1. zinc-blende SiC (3C, F-43m) containing 7.6×10²⁰ Ge atoms/cm³ in place of 1.56% of the Si atoms, periodically repeated neutral dopants, lattice constants fixed at the undoped r2SCAN values, no SOC: LAK on r2SCAN geometries (remark: not checked against measurements) shift of the valence band edge on doping (aligned at the host's cores) 0.007 eV, spectral weight kept by the valence band edge 99 %, share of the valence band edge on Ge 0.7 %, shift of the conduction band edge on doping (aligned at the host's cores) 0.010 eV, spectral weight kept by the conduction band edge 100 %, share of the conduction band edge on Ge 1.2 %
2. heavily doped β-Ga2O3 (C2/m) in which Ti occupies 2.5% of the Ga positions (N_Ti = 9.5×10²⁰ cm⁻³), neutral dopants periodically arranged on sites with 6-fold oxygen coordination, undoped lattice constants from r2SCAN, SOC omitted: r2SCAN meta-GGA (remark: not checked against measurements; dopant states pin the Fermi level, so the carrier count is an estimate) shift of the valence band edge on doping (aligned at the host's cores) -0.014 eV, spectral weight kept by the valence band edge 99 %, share of the valence band edge on Ti 0.1 %, spin splitting of the valence band edge (minority minus majority) -0.001 eV, shift of the conduction band edge on doping (aligned at the host's cores) 0.074 eV, spectral weight kept by the conduction band edge 97 %
3. InAs (F-43m) with Mg on 3.7% of the In sites (6.6×10²⁰ cm⁻³), periodic array of neutral dopants, at the undoped r2SCAN+rVV10 lattice, no spin-orbit coupling: HSE06 on r2SCAN geometries (remark: not checked against measurements) shift of the valence band edge on doping (aligned at the host's cores) 0.054 eV, spectral weight kept by the valence band edge 99 %, share of the valence band edge on Mg 0.3 %, shift of the conduction band edge on doping (aligned at the host's cores) 0.103 eV, spectral weight kept by the conduction band edge 97 %, share of the conduction band edge on Mg 0.4 %
4. SiGe (F-43m) with Sn on 6.25% of the Si sites (1.5×10²¹ cm⁻³), ordered alloy, periodic array of neutral dopants, at the undoped r2SCAN lattice, no spin-orbit coupling: r2SCAN meta-GGA (remark: not checked against measurements) shift of the valence band edge on doping (aligned at the host's cores) 0.059 eV, spectral weight kept by the valence band edge 96 %, share of the valence band edge on Sn 6.0 %, shift of the conduction band edge on doping (aligned at the host's cores) 0.005 eV, spectral weight kept by the conduction band edge 98 %, share of the conduction band edge on Sn 4.1 %
5. Ge-doped GaN (P63mc, 6.25% of Ga sites substituted, 2.7×10²¹ cm⁻³), periodically repeated neutral dopants, lattice constants fixed at the undoped r2SCAN values, no SOC: HSE06 on r2SCAN geometries (remark: not checked against measurements) shift of the valence band edge on doping (aligned at the host's cores) -0.080 eV, spectral weight kept by the valence band edge 92 %, share of the valence band edge on Ge 0.3 %, shift of the conduction band edge on doping (aligned at the host's cores) -0.474 eV, spectral weight kept by the conduction band edge 94 %, share of the conduction band edge on Ge 7.6 %
6. 2H-WS2 (P63/mmc) with Cl on 1% of the S sites (3.7×10²⁰ cm⁻³), bulk layered crystal, periodic array of neutral dopants, at the undoped r2SCAN+rVV10 lattice, no spin-orbit coupling: TASK on r2SCAN+rVV10 geometries (remark: not checked against measurements; its carriers are neither clearly free nor bound) shift of the valence band edge on doping (aligned at the host's cores) -0.016 eV, spectral weight kept by the valence band edge 99 %, share of the valence band edge on Cl 0.1 %, spin splitting of the valence band edge (minority minus majority) 0.015 eV
7. R3m phase of InGaZnO4 with antimony impurities occupying 6.25% of the indium lattice sites (7.7×10²⁰ per cm³), layered Ga/Zn ordering, periodically repeated neutral impurities, r2SCAN lattice of the pure host crystal, spin-orbit coupling not included: r2SCAN meta-GGA (remark: not checked against measurements) shift of the valence band edge on doping (aligned at the host's cores) -0.005 eV, spectral weight kept by the valence band edge 99 %, share of the valence band edge on Sb 0.0 %
8. InGaZnO4 (R3m) containing 3.1×10²¹ cm⁻³ of Al_In defects (25% of In sites), layered Ga/Zn ordering, periodically repeated neutral impurities, r2SCAN lattice of the pure host crystal, spin-orbit coupling not included: LAK on r2SCAN geometries (remark: not checked against measurements) shift of the valence band edge on doping (aligned at the host's cores) 0.046 eV, spectral weight kept by the valence band edge 97 %, share of the valence band edge on Al 0.0 %, shift of the conduction band edge on doping (aligned at the host's cores) 0.071 eV, spectral weight kept by the conduction band edge 99 %, share of the conduction band edge on Al 2.9 %